At the r2SCAN+rVV10 level, a vacuum-separated HfO2 (001) slab containing 8 cation planes and constructed from the tetragonal structure (space group P42/nmc) (indexing cell 3.6 Å × 3.6 Å × 5.2 Å, H2O uptake of 2 per 25 Å² per side) (remark: not checked against measurements; it may have no barrier to the lower form; sensitive to the arrangement of H; only metastable; the k-mesh can miss a band edge) shows an ionisation energy (mean of both faces) of 6.47 eV, an electron affinity (mean of both faces) of 1.69 eV and a calculated band gap (counting any surface states) of 4.8 eV.
At the HSE06 on r2SCAN+rVV10 geometries level, a free-standing (001) slab of polar orthorhombic (Pca21) ZrO2 with 6 cation layers (polar axis c, with 1 × (3 O replaced by 2 N) on each face per 27 Å² cell, faces named by its polarization as cut) (remark: not checked against measurements; the film left that phase as it relaxed, and what it became depends on the search; the k-mesh can miss a band edge) shows an ionisation energy (polarization's positive face) of 6.93 eV, an ionisation energy (polarization's negative face) of 6.33 eV, an electron affinity (polarization's positive face) of 3.51 eV, an electron affinity (polarization's negative face) of 2.90 eV and a calculated band gap (counting any surface states) of 3.4 eV.
At the HSE06 on r2SCAN+rVV10 geometries level, a free-standing (010) film of 3 cation layers cut from monoclinic (P21/c) Hf0.5Zr0.5O2 (Hf and Zr in alternate planes, bare) (remark: this method missed its lab check; it may have no barrier to the lower form; only metastable; the k-mesh can miss a band edge) shows an ionisation energy (from the bulk band edge, face with the higher vacuum level) of 8.59 eV and an ionisation energy (from the bulk band edge, face with the lower vacuum level) of 8.26 eV.